First-principles data

## Pd12AgSn3 (space group #123), point defect In_Sn (site 1 of 2), 1 out of 6
HSE06 results
substitution energy E_sub: 0.2 eV

## Pb4Cd2SnTe7 (space group #8), point defect Sb_Pb (site 2 of 4), 1 out of 12
r2SCAN results
substitution energy E_sub: 1.3 eV

## InGa6P3As4 (space group #160), point defect Ge_Ga (site 1 of 6), 1 out of 18
HSE06 results
substitution energy E_sub: 1.8 eV

## Al4PAsSb2 (space group #38), point defect Si_P, 1 out of 4
r2SCAN results
substitution energy E_sub: 2.1 eV